Calculated properties

SiH3Cl* dissociation to SiH2Cl* + H* on the (10-12) face of Si-terminated TaSi2 carrying 3.9 N(CH3)2 per nm², 1.53 nm² cell by r2SCAN+rVV10//rev-vdW-DF2 (remark: the same calculation in rev-vdW-DF2 missed its lab check on clean surfaces' barriers; the surface itself rearranges; the layer rearranges into a higher form than its reference, and a lower one may exist; the saddle has no imaginary mode on a rigid slab) -> reverse reaction barrier with respect to separately adsorbed products 0.71 eV
rhombohedral AlLaO3, La-site P (P_La) by r2SCAN with HSE06 band edges (remark: r2SCAN misplaces the host's 4f levels; the host's gap may be too narrow) -> charge-state transition level (2+/0) referenced to the VBM 2.23 eV, charge-state transition level (2+/0) under the CBM 3.09 eV
reaction CoCp(CO)2(g) + 5/2 SiH2I2(g) → CoSi2(s) + CpH(g) + 1/2 SiI2(g) + 2 CO(g) + 4 HI(g) by RPBE//rev-vdW-DF2 (remark: this method missed its lab check, putting depositions too far uphill) -> electronic energy of reaction 3.28 eV, Δ_rG at 200 °C, p_i = 1 bar for every gas 0.56 eV, Δ_rG at 300 °C, p_i = 1 bar for every gas 0.05 eV, Δ_rG at 400 °C, p_i = 1 bar for every gas -0.46 eV
dissociation of adsorbed HCOOH into adsorbed HCOO and H on Ru(10-15) with 1.8 preadsorbed ethylbenzene molecules per nm², 1.69 nm² cell, PhEt: ethylbenzene by harmonic transition-state theory on rev-vdW-DF2 (remark: this method missed its lab check on clean surfaces' barriers; any barrier to entering the layer is left out) -> log₁₀ of the reaction probability per gas-surface collision at 300 °C, without blocking by the layer 0.0
a-SiO2 terminated by OH at an areal density of 4.1 nm⁻², band of the O-C stretch of CH3 bonded to O (mixed with the Si-O stretch of O bonded to Hf and Si; the 3rd highest in wavenumber of 3 such; 2 modes per cell) at the reacting site before the step O-H* + O-Hf(OMe)3* → (O)2Hf(OMe)2* + MeOH (earlier: Hf(OMe)4 monomer binds at O-H and loses OMe as MeOH), 1.5 nm² cell by PBEsol (remark: not checked against measurements; one small patch, and a learned potential made the glass) -> absolute IR intensity A per cell (E-field perpendicular to the surface) 330 km/mol
intermetallic ScAl (space group Pm-3m) by RPBE on rescaled r2SCAN geometries (remark: not checked against measurements) -> bulk Sharvin conductance per unit area in the [1-10] direction at 300 K 0.388 ×10¹⁵ S/m²
beta-N4Si3, Hf-C pair (Hf_Si–C_Si), charge -3, spin 1/2, about C1 symmetry, nucleus: Si with 4 N at 1.77 to 1.91 Å and 1 C at 1.93 Å, 1.93 Å from the atom with the most spin by PBEsol on HSE06 geometries -> Voronoi spin population of the atom 0.016 electrons
rocksalt NZr (space group Fm-3m), diffusion of the Ag_Zr-V_Zr complex, path: the lowest for long-range travel by r²SCAN (remark: a rival form or path lies close; not checked against measurements) -> volume of migration, defined as +∂E_m/∂p 6.8 Å3, minimum ∂E_m/∂ε_biax over orientations, (001) plane, tensile strain positive -191 meV/%, highest slope of migration energy vs. tensile biaxial strain in the (001) plane among hop orientations -164 meV/%, lowest (signed) strain coefficient of the migration energy among orientations, under uniaxial tension along [100] -82 meV/%, highest change in migration barrier per unit tensile strain over all orientations, uniaxial stress along [100] -59 meV/%